{"compound": "defect chalcopyrite cadmium thioaluminate", "space_group": "I-4, #82", "system": "neutral Al vacancy (V_Al) (site 1 of 2), 35 atoms per supercell, pure elements as reference", "method": "DFT-PBEsol", "formation enthalpy [eV]": 5.65}
{"compound": "Ba3Sr3P4O16", "space_group": "C2/m", "method": "HSE06@PBE", "calculated widest gap in the density of states around EF [eV]": 7.401, "calculated gap between the highest occupied and lowest unoccupied levels [eV]": 7.401}
{"compound": "V4Zn5", "space_group": "I4/mmm", "system": "In substituting for Zn (8-fold site), 20% In", "method": "vdW-DF2", "remark": "doubtful: the average over energy may be far from the value at the Fermi level itself, and can even change the other way", "density of states N(E) averaged over approximately EF ± 0.4 eV [states/eV per atom]": 0.609}
{"compound": "TiGe2O6", "space_group": "C2/c", "method": "DFT-PBEsol", "V/N [A^3/atom]": 12.9}
{"compound": "rock salt barium monoxide", "space_group": "Fm-3m, #225", "system": "Cl at the O position (Cl_O), site fraction 1/16", "method": "DFT-r2SCAN", "remark": "doubtful: the moment doesn't fit the electron count, so bands are partly filled on this k-mesh", "total spin magnetic moment of the cell [Bohr magnetons]": 0.767, "maximum local spin moment [Bohr magnetons]": 0.009}
{"compound": "zinc blende Si0.5Ge0.5", "system": "(110) surface, film thickness: 7.9 Å, termination: H", "method": "PW91", "ionization potential [eV]": 4.63}
{"compound": "titanium orthosilicate", "space_group": "I4_1md, #109", "system": "(110) surface, 6.6-Å-thick slab", "method": "RPBE", "remark": "doubtful: it includes the strain energy of another functional's geometry", "γ_surf [J/m²]": 0.31}
{"compound": "CaSn3S4", "space_group": "Pm-3m", "method": "MACE-MPA-0+D3(BJ) (machine-learned potential)", "isotropic shear modulus μ (Hill approximation) [GPa]": 21.40, "aggregate Young's modulus Y (VRH) [GPa]": 57.54, "C11 [GPa]": 123.7, "C12 [GPa]": 30.42, "C44 [GPa]": 11.93, "maximum phonon frequency at Γ (simulation cell) [cm-1]": 196.8}
{"compound": "ordered Cd0.75Hg0.25S0.5Se0.5", "space_group": "Cm, #8", "system": "(010) surface, 6.5-Å-thick slab", "method": "PBE+D3", "calculated lowest direct bandgap [eV]": 1.609}
{"compound": "B2 HfRu", "space_group": "Pm-3m", "system": "(110) surface, 9.1 Å film", "method": "DFT-r2SCAN", "remark": "doubtful: it includes the strain energy of another functional's geometry", "γ_surf [J/m²]": 2.50}
{"compound": "zinc silicon nitride", "space_group": "R3m, #160", "system": "O at the N position (O_N) (next to 1 Si), site fraction 1/14", "method": "MACE-MPA-0 (machine-learned potential)", "substitution energy [eV]": -2.71}
{"compound": "Al2Se3", "space_group": "Cc", "system": "(010) surface, 6.7 Å film", "method": "DFT (LDA)", "ionization potential [eV]": 6.08}
{"compound": "pyrochlore Pb2Ir2O7", "system": "neutral Ir self-interstitial (Ir_i), calculated in a cell of 44 atoms", "method": "DFT (LDA)", "calculated gap between the highest occupied and lowest unoccupied levels [eV]": 0.000}
{"compound": "IrTiSi2", "space_group": "P2_1/m, #11", "system": "(001) surface, 18.1-Å-thick slab", "method": "DFT-PBEsol", "electron work function [eV]": 4.93}
{"compound": "Pb5S3SeTe", "space_group": "R3m", "method": "DFT-PBEsol", "remark": "doubtful: the gap is so narrow that the bands may be inverted", "CBM effective mass [m_0]": 0.12}
{"compound": "PtPd3Ge2Si2", "space_group": "Cm, #8", "method": "MACE-MPA-0 (machine-learned potential)", "compression modulus [GPa]": 135}
{"compound": "AlIn2NP2", "space_group": "P3m1, #156", "system": "(11-20) surface, 7.7-Å-thick slab", "method": "DFT-HSE06", "calculated bandgap [eV]": 1.63}
{"compound": "ordered Ga0.2Al0.8As", "space_group": "Imm2, #44", "method": "DFT-PBEsol", "calculated bandgap [eV]": 1.34}
{"compound": "PtIrSi2", "space_group": "P2_1/m, #11", "method": "SevenNet-l3i5 (machine-learned potential)", "isotropic shear modulus μ (Hill approximation) [GPa]": 34.24, "aggregate Young's modulus Y (VRH) [GPa]": 96.52}
{"compound": "Bi2Ca", "space_group": "Cmcm, #63", "system": "(001) surface, 4.5-Å-thick slab", "method": "DFT-PBEsol", "mean nearest-neighbour distance [Å]": 3.064, "distance between the top and bottom atomic planes of the slab [Å]": 2.577, "shortest interatomic contact [Å]": 2.957}
{"compound": "NiPd2IrGe2", "space_group": "P-4m2, #115", "system": "(001) surface, 19.1-Å-thick slab", "method": "optB88-vdW", "density of states N(E) averaged over approximately EF ± 0.2 eV [states/eV per atom]": 0.438}
{"compound": "SnCd2Se3", "space_group": "P-3m1, #164", "system": "neutral Cd vacancy (V_Cd), 24 atoms per supercell, pure elements as reference", "method": "DFT (LDA)", "remark": "doubtful: it includes the strain energy of another functional's geometry", "formation enthalpy [eV]": 1.28}
{"compound": "MoTiC", "space_group": "I-4m2, #119", "method": "DFT-PBEsol", "ΔEf [eV/atom]": -0.44}
{"compound": "Ag5PS4ICl", "space_group": "Pm", "method": "DFT-PBEsol", "volumetric mass density [g/cm^3]": 5.492, "mean nearest-neighbour distance [Å]": 2.344, "average distance d_avg from I to the 5 nearest atoms [Å]": 2.931, "average distance d_avg from Cl to the 5 nearest atoms [Å]": 2.787}
{"compound": "Li2O", "space_group": "Fm-3m", "system": "(110) surface, 8.2 Å film", "method": "PBE+D3(BJ)", "γ_surf [J/m²]": 1.63}
{"compound": "VTiC2", "space_group": "P4/mmm, #123", "system": "(110) surface, 16.8-Å-thick slab", "method": "DFT (LDA)", "remark": "doubtful: it includes the strain energy of another functional's geometry", "γ_surf [J/m²]": 1.72}
{"compound": "rhombohedral chromium trichloride", "space_group": "R-3, #148", "system": "atomically thin sheet, 2 monolayers", "method": "rev-vdW-DF2", "directional harmonic mean hole mass ⟨1/mh*⟩⁻¹ [m_0]": 2.789, "maximum local spin moment [Bohr magnetons]": 2.843}
{"compound": "FeNiB2", "space_group": "Amm2", "system": "Ag substituting for Ni, 1 in 6", "method": "DFT-PBEsol", "density of states N(E) averaged over approximately EF ± 0.4 eV [states/eV per atom]": 0.454, "spin polarization near the Fermi level [%]": -10.42, "total spin magnetic moment of the cell [Bohr magnetons]": 6.699, "maximum local spin moment [Bohr magnetons]": 1.138}
{"compound": "copper", "system": "(110)-oriented film, ~11 Å thick", "method": "PBE+D3(BJ)", "electron work function [eV]": 4.37}
{"compound": "Cd2PI", "space_group": "R3m, #160", "method": "DFT-PBEsol", "V/N [A^3/atom]": 30.9}
{"compound": "zinc-blende InP", "space_group": "F-43m", "method": "HSE06@PBE", "calculated lowest direct bandgap [eV]": 1.074, "lab value": "band gap 1.41 eV (zincblende, 0 K)"}
{"compound": "PbTaSe2", "space_group": "P-6m2, #187", "method": "AM05", "average Fermi velocity [10⁵ m/s]": 5.288}